Computed values

Q: What does PBEsol on r²SCAN+rVV10 geometries give for a substrate-free HfO2 film with a thickness of 8 cation layers, cut parallel to the (111) plane of the polar Pca21 crystal (polar axis c, bare) (remark: not checked against measurements)?
A: The bulk energy of the parent phase with respect to monoclinic P21/c bulk is 60.0 meV per cation and the vacuum level of the positively polarized surface relative to the negatively polarized surface is -3.34 eV.

Task: estimate the HSE06 result for a Ga vacancy near the interface of Al2O3 on GaN(0001) (4.2 Å into the GaN from interface 2, the N face, (000-1), of GaN against Al2O3, at a site bonded to 4 N) (remark: one site in one model; a metastable level; the defect moves or rebonds away from this site; includes a wider rearrangement of the stack; not converged with the cell's size; a broken-symmetry spin state; this method missed its lab check).
Answer: Fermi level position above the GaN VBM where the stable charge state changes between +2 and +1 1.19 eV, (+2/+1) charge transition level below the CBM of GaN 2.02 eV, (+2/+1) charge transition level above the VBM of amorphous Al2O3 2.67 eV and CTL (+2/+1) depth below the a-Al2O3 CBM 2.77 eV

Task: estimate the harmonic transition-state theory on RPBE//rev-vdW-DF2 result for dissociation of adsorbed SiHCl3 into SiHCl2* and Cl* on Si-terminated Mo5Si3(110).
Answer: log10 of the reverse rate constant in s⁻¹ at 300 °C, per site at unit coverages -7.0 and base-10 logarithm of the reactive sticking coefficient at 300 °C -13.3

Q: What does HSE06 give for boron in an interstitial position in 4H-carborundum (in its lowest form at each charge) (remark: not checked against measurements)?
A: The relaxation volume in charge state +1 with the Fermi level at the valence band maximum is 2.5 Å^3, the relaxation volume at charge +1, Fermi level at the bottom of the conduction band is 2.9 Å^3, the dE_f/dε_∥ ((001) biaxial strain, tension positive, charge state +1, EF = E_VBM) is 2 meV/% and the rate of change of formation energy with axial tensile strain, stress applied along [100] only, charge +1, electron chemical potential at the valence band maximum is 1 meV/%.

Q: What does r²SCAN-D4//ωB97X-D3(BJ) give for the gas-phase dissociative electron attachment e⁻ + VOCl3 → VOCl2 + Cl⁻ (remark: not checked against measurements)?
A: The 0 K thermochemical threshold energy is 0.11 eV.

Task: estimate the a collision-limit estimate on ωB97M-V//PBE0-D3(BJ) with Lindemann falloff result for the gas-phase reaction Al(N(CH3)2)2Br → Al(N(CH3)2)Br + N(CH3)2 (remark: not checked against measurements).
Answer: decadic logarithm of the maximum rate coefficient in s⁻¹ at 300 °C in 100 Pa of N2 -15.1

Q: What does PBEsol + Boltzmann transport with a constant mean free path give for CaPtSi (space group P21/c) (r2SCAN structure, axes b < a < c) (remark: not checked against measurements)?
A: The orbital contribution to the transverse MR ratio (3-axis avg., B·λ = 100 T·nm) is 1.4 %, the orbital contribution to the transverse MR ratio (3-axis avg., B·λ = 1000 T·nm) is 58 %, the orbital Δρ/ρ (B ∥ I, three-axis average, Bℓ = 100 T nm) is 0.52 % and the orbital Δρ/ρ (B ∥ I, three-axis average, Bℓ = 1000 T nm) is 13 %.

Task: estimate the transition-state theory on r²SCAN+rVV10 result for one HCl molecule in amorphous silicon oxycarbide with 9% C and no H (modelled as Si42C10O64) (at one cell's bottleneck, in a ring of 9 Si and 9 O atoms, centred 2.43 Å from the nearest atom of the undisturbed glass, closest contact H to O 2.16 Å) (remark: not checked against measurements; the glass is a bond-switching model; for the intact gas, which may also react with the glass; the top is approximate, as no saddle converged; uncertain by an order of magnitude or more; a real film may be far more permeable).
Answer: log10 of that cell's dilute-gas permeability in mol/(m s Pa) at 200 °C -22.2, log10 of that cell's dilute-gas permeability in mol/(m s Pa) at 400 °C -20.1 and log10 of that cell's dilute-gas permeability in mol/(m s Pa) at 900 °C -17.8

Q: What does B2GP-PLYP-D3(BJ)//ωB97X-D3(BJ) give for the gas-phase dissociation BMe2(OH) → BMe2 + OH (remark: not checked against measurements)?
A: The dissociation energy at 0 K is 6.33 eV.

Q: What does RPBE//rev-vdW-DF2 give for MeCpH adsorbed on Ir(211) (MeCpH: 1-methylcyclopentadiene) (remark: the same calculation in rev-vdW-DF2 missed its lab check on binding energies)?
A: The adsorption Gibbs free energy ΔG_ads(T, p) at T = 200 °C and p = 10 Pa, harmonic approximation is -0.47 eV, the adsorption Gibbs free energy ΔG_ads(T, p) at T = 300 °C and p = 10 Pa, harmonic approximation is -0.17 eV and the adsorption Gibbs free energy ΔG_ads(T, p) at T = 400 °C and p = 10 Pa, harmonic approximation is 0.13 eV.

Task: estimate the LDA result for HfO2:Gd (6.25 cat%) in the monoclinic P21/c phase with compensating V_O on 1.56% of sites (clamped to the polar phase's (001) plane at +3% biaxial strain, in its own lowest orientation, one quasi-random Hf30Gd2O63 cell) (remark: not checked against measurements).
Answer: shortest lattice parameter of the pseudocubic cell 5.067 Å, median of the three pseudocubic lattice parameters 5.145 Å and pseudocubic long-axis length 5.355 Å

Task: estimate the r²SCAN+rVV10 result for the etch step (*Si)(*SiH)2Si(OH) + H2O(g) → (*Si)(*SiH)Si(OH)2 + *SiH2 (H2O breaking the Si-Si chain bond) on Si(110), with one H on each top Si atom (1.25 nm² cell).
Answer: Si-O distance at the transition state (a bond that the reaction forms) 1.91 Å, Si-H distance at the transition state (a bond that the reaction forms) 1.71 Å, oxygen–hydrogen separation in the transition state for the bond that breaks 1.38 Å, TS bond distance of the Si–Si bond cleaved in the reaction 2.71 Å and lower limit of the transition-state imaginary vibrational frequency 1014 1/cm

Q: What does rev-vdW-DF2 give for the reaction SiHCH3* → SiCH3* + H* on Si-terminated tetragonal WSi2(112) (remark: the barrier may be too low, as DFT didn't follow the whole path)?
A: The Si-H bond length in the transition state (breaking bond) is 2.03 Å, the absolute value of the transition-state imaginary frequency, frozen slab is 394 1/cm, the transition-state net Bader charge of the adsorbate is -0.06 e and the ZPE correction to the forward barrier is -0.06 eV.

Q: What does LAK on r²SCAN geometries give for an In atom (bonded to 5 O; 3.82 Å from the defect) at interstitial H (charge -1; as H on metal; nearest metals Zn at 1.7 Å, Zn at 1.7 Å, Zn at 2.6 Å, Zn at 2.8 Å and Zn at 3.3 Å) in InGaZnO4 in the amorphous state (remark: such values missed their lab check, which had only other elements; a learned potential made the glass; usually not the lowest form at this charge; includes a lasting rearrangement of the glass)?
A: The ¹¹⁵In NMR quadrupolar coupling parameter C_Q is -209 MHz.

Q: What does rev-vdW-DF2 give for an adlayer of AlF on Mo(321) (1.11 nm² cell) (remark: lies above a mixture of thinner and denser layers in rev-vdW-DF2)?
A: The WF at 3.6 per nm² is 4.75 eV, the average net Bader charge on each adsorbate at 3.6 nm^-2 is 0.25 e, the WF at 7.2 per nm² is 5.73 eV, the average net Bader charge on each adsorbate at 7.2 nm^-2 is 0.33 e, the WF at 9.0 per nm² is 5.23 eV and the average net Bader charge on each adsorbate at 9.0 nm^-2 is 0.30 e.

Q: What does ωB97M-V//ωB97X-D3(BJ) give for gaseous TaCl3(NH2)⁻ (anion of: amidotrichlorotantalum) (remark: spin-contaminated)?
A: The ground-state spin multiplicity (2S + 1) is 1.

Q: What does HSE06 ΔSCF on r²SCAN+rVV10 geometries give for an N atom (in F2N; bonded to 2 F, and to Ge of the surface) of reacted NF3 (split into F2N (on Ge) and F (on Si)) on (100)-oriented Si0.5Ge0.5 in the 2×1 dimer reconstruction with one chemisorbed H at every dimer atom (coverage 0.82 per nm²) (remark: not checked against measurements; one random arrangement of the alloy; other products may be lower; less sure, as electrons probably drifted into a level that the hole pulls down)?
A: The N 1s core-level shift with respect to N bound to 3 F atoms in gaseous NF3 is -7.87 eV.

Q: What does r²SCAN+rVV10 give for polar orthorhombic (Pca21) Hf0.5Zr0.5O2 with Sc on 12.5% of the cation sites and compensating vacancies on 3.12% of the O sites ((111) film at 0% biaxial strain, one quasi-random Hf14Zr14Sc4O62 cell)?
A: The effective coordination number (ECN) of O is 3.4 and the mean bond length of oxygen atoms is 2.134 Å.

Q: What does PBEsol give for LaIrAs (space group I41md) (r2SCAN structure)?
A: The ⟨vF⟩ is 3.81 ×10⁵ m/s.

Q: What does B3LYP-D4/C-PCM give for the reaction of the NH2O⁻ anion with SiF3–OSiH3 (model compound for SiO2) that cleaves the Si–O linkage in water (3 further explicit waters, etchant at 1 mol/L, associative path) (remark: this method missed its lab check)?
A: The Gibbs free energy increase at 25 °C between the two points that define the ωB97M-V barrier is 54.2 kJ mol⁻¹.

Task: estimate the CCSD(T)//ωB97X-D3(BJ) result for the gas-phase dissociative electron attachment e⁻ + Si(nBu)F2 → Si(nBu)F + F⁻ (remark: not checked against measurements).
Answer: 0 K thermochemical threshold energy 1.84 eV

Q: What does PBEsol ΔSCF on r²SCAN+rVV10 geometries give for a C atom (in C10H10ClHf; bonded to H, 2 C and Hf; one of 10 alike) of the adsorbed product of the step O-H* + HfCp2Cl2 → O-Hf(C5H5)2Cl* + HCl on OH-terminated α-cristobalite SiO2(101) bearing 4.9 single Si–OH groups per square nanometer (coverage 0.61 per nm²) (remark: not checked against measurements; the product may have lower forms)?
A: The core-level C 1s binding-energy shift (relative to C bonded to H, 2 C and Hf in gaseous HfCp2Cl2) is -0.03 eV.

Q: What does CCSD(T)//ωB97X-D3(BJ) give for the gas-phase dissociative ionization e⁻ + SbO2F → SbOF⁺ + O + 2 e⁻ (remark: not checked against measurements)?
A: The 0 K thermochemical threshold energy is 12.67 eV.

Q: What does r²SCAN+rVV10 give for a free-standing (-111) slab of monoclinic (P21/c) ZrO2 with 3 cation layers (in-plane lattice relaxed, with areas as cut, bare) (remark: not checked against measurements)?
A: The E_surf (mean of both faces) is 1.31 J/m2, the relative energy with the bulk monoclinic (P21/c) phase set to zero is 605.9 meV per cation and the abs(E_vac(top face) − E_vac(bottom face)) is 0.00 eV.

Task: estimate the HISS result for a regular near-interface Si–Si bond in SiO2/Si0.75Ge0.25(001) (Si0.75Ge0.25 pseudomorphic to Si) (1.6 Å into the Si0.75Ge0.25 from interface 1, total charge 0, reaction: Si-Si + HF → Si-F + H-Si) (remark: one path at one site in one model; not checked against measurements).
Answer: initial-state energy, EIS, with the lone neutral site and HF in the gas phase as the energy zero -0.20 eV and apparent reaction barrier measured from the isolated neutral site and gaseous HF 2.06 eV

Task: estimate the PBE0-D3(BJ)/SMD//B3LYP-D4 result for the aqueous reaction H3PO4 + Si(OH)2(NHSiH3)(OP(O)(OH)2) → SiH3(NH2) + Si(OH)2(OP(O)(OH)2)2 (undissociated molecules at 1 mol/L in pure water, no explicit solvent) (remark: checked against only a few measurements).
Answer: Gibbs free energy of reaction at 25 °C -44.7 kJ mol⁻¹

Task: estimate the scalar-relativistic r²SCAN result for the N–Au pair (neutral atoms, isolated) (lowest electronic state found, spin-unrestricted).
Answer: 2M_S at R = 1.8 Å 2

Q: What does HSE06 give for gold in an interstitial position in beta-trisilicon tetranitride (space group P6_3/m) (charge -2, spin 1/2, about Cs symmetry, nucleus: Si with 5 N at 1.73 to 2.05 Å, 3.58 Å from the atom with the most spin) (remark: this charge is never the stable one; the isotropic part lacks core polarization)?
A: The ²⁹Si principal hyperfine coupling constant (smallest in magnitude) is -9.61 MHz, the median-magnitude eigenvalue of A(²⁹Si) is -9.61 MHz and the ²⁹Si principal hyperfine coupling constant of largest magnitude is -16.3 MHz.

Task: estimate the detailed balance with unit sticking on r²SCAN+rVV10//rev-vdW-DF2 result for CH3NCH2 bound to the silicon-terminated (10-11) face of hexagonal-phase MoSi2 (remark: the same calculation in rev-vdW-DF2 missed its lab check on binding energies).
Answer: log10(k_des/s⁻¹) at 200 °C -4.4, log10(k_des/s⁻¹) at 300 °C -0.5 and log10(k_des/s⁻¹) at 400 °C 2.3

Q: What does r²SCAN+rVV10 with HSE06 band edges give for substitutional ruthenium on the cadmium site in wurtzite cadmium(II) selenide (remark: such peaks were too low in GaN)?
A: The emission peak energy for radiative electron capture in charge state +2 is 0.72 eV.

Task: estimate the LDA result for wurtzite-structure AlN with 6.25% cation-site occupancy by hafnium and 2.08% charge-compensating metal-site vacancies ((0001) film at -3% biaxial strain, one quasi-random Al44Hf3N48 cell) (remark: the same calculation in r2SCAN+rVV10 missed its lab check).
Answer: kt2 (electromechanical coupling) 4.1 %

Task: estimate the ωB97X-D3(BJ) result for gaseous Bi(NH2)2 (name: diamidobismuth).
Answer: zero point energy (ZPE) 1.357 eV, lowest harmonic vibrational frequency 107 1/cm and highest vibrational frequency in the harmonic approximation 3637 1/cm